Within DFT-LDA, PtTiS₄ (space group No. 164) (remark: doubtful: it includes the strain energy of another functional's geometry) is found to have an energy of formation of -0.98 eV per atom.

Within MACE-MPA-0+D3(BJ) (machine-learned potential), ordered Ga₀.₅Al₀.₅P₀.₇₅Sb₀.₂₅ (space group No. 8) is found to have an energy of formation of -0.37 eV per atom.

Hf3Pt2NiAl3 (space group P-62m) (+1.6% uniaxial strain along [0001]) was studied in HSE, where its calculated band gap equals 0.00 eV.

Within MACE-MPA-0 (machine-learned potential), PbAlAgTe₄ (space group No. 82) is found to have an energy of formation of -0.22 eV per atom.

Within rVV10, 1T-vanadium diselenide is found to have a density of states within about 0.2 eV of the Fermi level of 0.537 states/eV per atom, a mean Fermi velocity of 2.815 10⁵ m/s, a spin polarisation near the Fermi level of 6.80 % and a largest spin moment on one atom of 0.832 μB.

Within r²SCAN, CdSiCl6 (space group R-3) is found to have a volume of 22.3 Å³ per atom.

Pd₂AgY₃Si₂Ge (space group No. 38) (+1% uniaxial deformation along [100]) was studied in r²SCAN, where its longest distance from Ag to its first shell of neighbours equals 3.268 Å and its mean transverse strain equals -0.416 %.

GeTiO₃ (space group No. 99) (pressurized to 12 GPa) was studied in r²SCAN, where its hole mass (harmonic mean over directions) equals 0.550 m_e.

CuAgNiCo (space group No. 25) (-0.5% uniaxial deformation along [001]) was studied in HSE, where its net moment equals 0.69 μB per atom.

Within GGA-PBEsol, Sn₅Ge₁₀Pb (space group No. 156) (ε_biax = +2% in the (0001) plane) is found to have a volume of 28.3 Å³ per atom.

Within r²SCAN, Bi₂FeY₆ (space group No. 189) is found to have a density of states within about 0.2 eV of the Fermi level of 0.885 states/eV per atom, a spin polarisation near the Fermi level of -17.00 %, a largest spin moment on one atom of 2.812 μB and an orbital moment of the most magnetic element of 0.037 μB.

Within HSE, ZnMn₆Ge (space group No. 187) is found to have a density of states within about 0.2 eV of the Fermi level of 0.432 states/eV per atom, a spin polarisation near the Fermi level of -33.29 % and a largest spin moment on one atom of 4.380 μB.